Compound, Space group, System, Method, Remark, Substitution energy E_sub [eV]
orthorhombic PtSi, -, "Pd incorporated on the Pt sublattice, substitution level 1/16", SevenNet-0 (machine-learned potential), -, 0.21
WMoSeTe3, P3m1, "Bi substituting for Se, 1 in 4", r2SCAN meta-GGA, doubtful: it includes the strain energy of another functional's geometry, 1.98
rutile IrO2, -, "Ta incorporated on the Ir sublattice, substitution level 1/8", DFT (PBEsol), -, -5.87
rhombohedral C, R-3m, "substitutional B (site 2 of 2), substitution level 1/64", DFT-LDA, doubtful: it includes the strain energy of another functional's geometry, 1.20
trigonal Cd2HgSeTe2, P3m1, "Bi incorporated on the Se sublattice, substitution level 1/4", revPBE, doubtful: it includes the strain energy of another functional's geometry, 2.20
trigonal Sc6NiTe2, P31m, "Se incorporated on the Te sublattice, substitution level 1/6", PET-OMat-S (machine-learned potential), -, -0.40
monoclinic Na9Sb2P, C2/m, "Te incorporated on the Sb sublattice, substitution level 1/4", TPSS, doubtful: it includes the strain energy of another functional's geometry, -0.35
Na3BN2, P21/c, "Si substituting for B, 1 in 4", PBE+D3(BJ), doubtful: it includes the strain energy of another functional's geometry, 2.34
rhombohedral Al2O3, R3m, "Zn incorporated on the Al sublattice (6-fold site), substitution level 1/14", WC, doubtful: it includes the strain energy of another functional's geometry, 5.04
cubic SrSi2, P4332, "Sb incorporated on the Si sublattice, substitution level 1/16", PET-MAD-S 1.6 (machine-learned potential), -, 0.22
rhombohedral ordered Si0.5Ge0.25Sn0.25, R3m, "Al incorporated on the Si sublattice (next to 1 Ge and 3 Sn), substitution level 1/14", DFT-LDA, -, 0.48
tetragonal HfTi2N3, I4/mmm, "O incorporated on the N sublattice (next to 4 Hf and 2 Ti), substitution level 1/15", DFT (PBE), doubtful: it includes the strain energy of another functional's geometry, -1.26